Computed values

Task: estimate the r2SCAN+rVV10 result for a neutral S atom on C's site in H-terminated diamond(110) (lateral cell area of 1.07 nm²) (remark: this method missed its lab check; a carrier lies partly on the slab's underside; includes a rearrangement of the surface; its electronic state is in doubt; the reference's carrier lies at the surface, so it depends on that one's depth).
Answer: segregation energy from the fifth atomic layer to the top atomic layer, with that site's H gone to the gas as ½ H2 (negative if favourable) -6.19 eV